Simulation summary

According to DD-RSH-CAM, GaAlSb2 in R3m, no. 160 has a calculated band gap energy Eg from DD-RSH-CAM of 1.11 eV.
At the HSEsol level, Zn16Be16OTe31 in Imm2, no. 44 shows an E_f of -0.54 eV per atom.
At the r²SCAN level, Zn4BeS5 in I-4m2, no. 119 shows a shallow-donor binding energy in the hydrogenic effective-mass approximation of 49.8 meV, an orbit radius of a donor electron in the hydrogenic model of 17.2 Å and an ε_static (point-charge screening) of 8.4.
According to BEEF-vdW, Ni2Sn in P63/mmc has an atomic volume of 14.3 Å³ per atom.
At the r2SCAN+rVV10 level, IrGa15Si8Te8 in C2, no. 5 shows a magnetic moment per atom of 0.00 μB per atom.
At the HSE06 level, Cd2SnO4 in Pbam shows an E_f of -1.35 eV per atom.
According to HSE06, inverse spinel NiFe2O4 in Imma has an atomic volume of 10.3 Å³ per atom.
At the RPBE level, the (100) surface of FeVTe2 in P21/c shows a DFT-RPBE CO adsorption energy of -0.012 eV.
According to HSE06, Co2SiO4 in Imma, no. 74 has a calculated VBM–CBM gap of 3.91 eV.
According to r2SCAN+rVV10, Zr2CoP in P2_1/m, no. 11 has a magnetic moment per atom of 0.00 μB per atom.
At the HSE06, as a correction to r2SCAN+rVV10 level, wurtz-stannite Ag2CdGeS4(010) surface shows an ionization energy I from DFT-HSE06 of 6.12 eV and an EA (HSE06) of 4.33 eV.
According to r²SCAN, a neutral vacancy on the zinc sublattice (VZn) in wurtzite-derived Zn2PN3 (Zn-rich conditions) has a defect formation enthalpy ΔHf of 4.60 eV.
At the r²SCAN level, the (11-20) surface of Ba2Pd17 in R-3m shows a surface energy of 1.32 J/m2.
According to r²SCAN, a neutral vacancy on the magnesium sublattice (VMg) in Mg2Rh3Bi in P-3m1, no. 164 (Mg-rich conditions) has a defect formation enthalpy ΔHf of 2.11 eV.
At the r2SCAN+rVV10 level, Ta2Pd in Fmmm, no. 69 shows an E_f of -0.24 eV per atom.
At the r2SCAN+rVV10 level, TlNbF6 in R-3, no. 148 shows a density of 4.99 g/cm^3, an E_hull (compound itself excluded from the hull) of 41 meV/atom and a crystal binding energy relative to isolated atoms of 4.88 eV per atom.
According to r²SCAN, CuGa2Te4 in I-42m, no. 121 has a density of 5.75 g/cm^3, an E_hull (compound itself excluded from the hull) of 40 meV/atom, a crystal binding energy relative to isolated atoms of 2.97 eV per atom and a Fermi-level density of states of 0.50 per eV per atom.
At the r²SCAN level, the (4-3-11) surface of Ce3Rh4 in R-3 shows a surface energy of 1.18 J/m2.
At the r2SCAN+rVV10 level, hexagonal YGaO3 in P6_3cm, no. 185 shows a density of 5.61 g/cm^3, an E_hull (compound itself excluded from the hull) of 37 meV/atom and a crystal binding energy relative to isolated atoms of 6.21 eV per atom.
According to r2SCAN+rVV10, Cu4HfTe4 in R3m has a magnetic moment per atom of 0.00 μB per atom.
At the RPBE level, Ba2NbO4(001) surface in I4/mmm, no. 139 shows an Ead of C using RPBE of 4.61 eV.
According to r²SCAN, α-AgGaO2 in R-3m has a Gibbs free energy of OH adsorption of 1.52 eV, an overpotential for the oxygen evolution reaction (OER) of 1.03 V, a ΔG(OH* → O*) of 2.26 eV and a distance of the descriptor ΔG(*O) − ΔG(*OH) from 1.6 eV of 0.66 eV.
At the r²SCAN level, In17WMo3O36(01-2) surface in P1, no. 1 (remark: may be polar) shows a surface energy of 0.99 J/m2.
According to HSE06, Al2SbP in P-4m2, no. 115 has an E_f of -0.44 eV per atom.